Calculated properties

We ran PET-OMat-S (machine-learned potential) on HfTi4C2N3 (space group Imm2) and found that its minimum optical phonon frequency ω_min at the Γ point (imaginary modes negative) is 133.0 cm^-1. When B3P2As (space group I-4m2) (+1% uniaxial strain along [100], other dimensions held) is calculated with MACE-MPA-0+D3(BJ) (machine-learned potential), the minimum optical phonon frequency ω_min at the Γ point (imaginary modes negative) is 190.1 cm^-1. We ran PET-OMat-S (machine-learned potential) on CoPdGeSi (space group Pmm2) and found that its minimum optical phonon frequency ω_min at the Γ point (imaginary modes negative) is 131.2 cm^-1. We ran GFN1-xTB (tight binding) on W2S3Se (space group Pmm2) (-1% [001] uniaxial strain) and found that its minimum optical phonon frequency ω_min at the Γ point (imaginary modes negative) is 22.72 cm^-1. When the lutetium niobium oxide LuNbO4 (space group I41/amd) is calculated with PBEsol, the minimum optical phonon frequency ω_min at the Γ point (imaginary modes negative) is 70.24 cm^-1, the mean electronic dielectric constant ε∞ is 4.128, the long-wavelength index of refraction (isotropic average) is 2.032 and the optical birefringence (extraordinary minus ordinary) is 0.158. When a two-dimensional structure of gallium sulfide GaS is calculated with PBEsol+D3(BJ), the minimum optical phonon frequency ω_min at the Γ point (imaginary modes negative) is 71.23 cm^-1. We ran rigid-ion Morse (force field) on the barium strontium titanium oxide BaSr2Ti3O9 (space group Cmmm) and found that its minimum optical phonon frequency ω_min at the Γ point (imaginary modes negative) is 94.38 cm^-1. We ran PET-OMAD-S (machine-learned potential) on Ta2ZnSn intermetallic (space group Pmmm) (ε_biax = -0.8% in the (001) plane) and found that its minimum optical phonon frequency ω_min at the Γ point (imaginary modes negative) is 33.35 cm^-1. When In2AlN2As (space group P3m1) is calculated with PBEsol, the minimum optical phonon frequency ω_min at the Γ point (imaginary modes negative) is 23.55 cm^-1. We ran PBEsol on TiMo3 intermetallic (space group R-3m) and found that its minimum optical phonon frequency ω_min at the Γ point (imaginary modes negative) is 183.4 cm^-1. When NdGaGe (space group P-6m2) is calculated with MACE-MPA-0 (machine-learned potential) (remark: not the ground state), the minimum optical phonon frequency ω_min at the Γ point (imaginary modes negative) is -63.56 cm^-1. When HgZnTe2 (space group P3m1) is calculated with PBEsol, the minimum optical phonon frequency ω_min at the Γ point (imaginary modes negative) is 25.06 cm^-1.